DFT results

MnNiGe in #216, (311) facet | DFT (r2SCAN) | surface energy 1.48 J/m²
bilayer Ruddlesden-Popper Sr₃Mo₂O₇, (101) facet | DFT (r2SCAN) | surface energy 1.22 J/m²
Li₂Hf₂IrPtAlSn in #24, (110) facet | DFT (r2SCAN) (remark: may be polar) | surface energy 1.80 J/m²
W₄Al in #87, (130) facet | DFT (r2SCAN) | surface energy 3.39 J/m²
AgCu2AsS4 in I-42m, (102) surface | DFT (r2SCAN) | surface energy 0.38 J/m²
MnFe2N3 in Imm2, (101) surface | DFT (r2SCAN) | surface energy 1.26 J/m²
TiMoFe₄ in #216, (111) facet | DFT (r2SCAN) | surface energy 2.64 J/m²
Sr₂MgMn₂P₂O₂ in #139, (106) facet | DFT (r2SCAN) (remark: may be polar) | surface energy 1.27 J/m²
K5Ti6Te12 in Cm, (203) surface | r2SCAN+rVV10 | surface energy 0.35 J/m²
Sr₂AlGeRu₂O₁₀ in #13, (011) facet | DFT (r2SCAN) | surface energy 1.15 J/m²
Sc₃N in #164, (0001) facet | DFT (r2SCAN) | surface energy 1.28 J/m²
Ti2MnCo in Fm-3m, (100) surface | DFT (r2SCAN) | surface energy 2.29 J/m²
YZr₄O₉ in #1, (110) facet | DFT (r2SCAN) | surface energy 1.16 J/m²
MnCu4Sn in F-43m, (211) surface | DFT (r2SCAN) | surface energy 1.45 J/m²
zinc-blende BP, (100) facet | DFT (r2SCAN) (remark: may be polar) | surface energy 2.43 J/m²
Hg₃Cd₄Te₆I₂ in #8, (110) facet | r2SCAN+rVV10 (remark: may be polar) | surface energy 0.30 J/m²
MnFeCo2 in Fm-3m, (210) surface | DFT (r2SCAN) | surface energy 2.68 J/m²
Rb₂KP in #216, (100) facet | DFT (r2SCAN) (remark: perhaps lowered by a distortion) | surface energy 0.18 J/m²
AgSbSe in #14, (102̄) facet | DFT (r2SCAN) | surface energy 0.15 J/m²
Th₂NiP₂ in #194, (101̄4) facet, no spin | DFT (r2SCAN) | surface energy 1.47 J/m²
L12 Fe3Al in Pm-3m, (110) surface | DFT (r2SCAN) | surface energy 2.44 J/m²
O3-type NaCoO₂, (101̄4) facet, no spin | DFT (r2SCAN) | surface energy 1.13 J/m²
Y₂CrC₂ in #62, (101) facet | DFT (r2SCAN) | surface energy 1.26 J/m²
Lu2Fe3Ru in P63/mmc, (10-12) surface | DFT (r2SCAN) | surface energy 1.86 J/m²
AgAsSe in #62, (010) facet | r2SCAN+rVV10 | surface energy 0.45 J/m²
Ti₂MoFe₆ in #166, (101̄4) facet | DFT (r2SCAN) | surface energy 2.62 J/m²
FePd in #11, (010) facet | DFT (r2SCAN) | surface energy 1.75 J/m²
Li₄AlBO₂N₂ in #59, (001) facet | DFT (r2SCAN) | surface energy 0.97 J/m²
CsRbKAuPb₃Sn in #7, (101̄) facet, another cut | r2SCAN+rVV10 (remark: may be polar) | surface energy 0.30 J/m²
Tl2Re3Cl18 in P1, (010) surface | r2SCAN+rVV10 (remark: may be polar) | surface energy 0.15 J/m²
Mn₅FeGe₃ in #193, (101̄0) facet | DFT (r2SCAN) | surface energy 1.07 J/m²
CaMn4C4 in I4/m, (130) surface | DFT (r2SCAN) | surface energy 1.57 J/m²